Ba3Ag2Te4 (space group C2/m)
functional: r2SCAN+rVV10
electron effective mass m*: 0.55 m₀

C$_{14}$H$_{14}$N$_{2}$ (space group P$\bar{1}$)
functional: r2SCAN+rVV10
electron effective mass m*: 3.70 m₀

sodium lithium zinc hydride (Na$_{3}$LiZn$_{2}$H$_{8}$) (space group P$\bar{3}$m1)
functional: r²SCAN
electron effective mass m*: 0.57 m₀

Ac$_{2}$NSeBr (space group C2/m)
functional: r2SCAN+rVV10
electron effective mass m*: 0.45 m₀

strontium copper neptunium oxide (Sr$_{2}$CuNpO$_{6}$) (space group C2/m)
functional: r²SCAN
electron effective mass m*: 5.40 m₀

lanthanum platinum oxide (LaPtO$_{3}$) (space group Pbcm)
functional: HSE
electron effective mass m*: 2.30 m₀

silver hafnium telluride (Ag$_{2}$HfTe$_{3}$) (space group P2$_{1}$/m)
functional: r2SCAN+rVV10
electron effective mass m*: 0.47 m₀

rubidium potassium fluoride (Rb$_{3}$KF$_{4}$) (space group Pm$\bar{3}$m)
functional: r²SCAN
electron effective mass m*: 0.50 m₀

Rb2NaMg2H7 (space group I4/mmm)
functional: r²SCAN
electron effective mass m*: 0.78 m₀

BiS$_{2}$H (space group Pnma)
functional: r2SCAN+rVV10
electron effective mass m*: 0.44 m₀

Ga5O7(OH) (space group P63mc)
functional: r²SCAN
electron effective mass m*: 0.28 m₀

Fr$_{2}$B$_{12}$H$_{12}$ (space group Fm$\bar{3}$)
functional: r²SCAN
electron effective mass m*: 0.54 m₀

Rb$_{3}$Se$_{2}$S (space group P$\bar{6}$2m)
functional: r2SCAN+rVV10
electron effective mass m*: 0.42 m₀

francium tantalum bromide (Fr$_{2}$TaBr$_{6}$) (space group Fm$\bar{3}$m)
functional: r2SCAN+rVV10
electron effective mass m*: 3.70 m₀

Ni$_{4}$Zn$_{3}$Sb$_{2}$O$_{12}$ (space group C2/c)
functional: r2SCAN+U
electron effective mass m*: 0.32 m₀

TlAcP$_{2}$O$_{8}$ (space group R$\bar{3}$)
functional: r²SCAN
electron effective mass m*: 0.85 m₀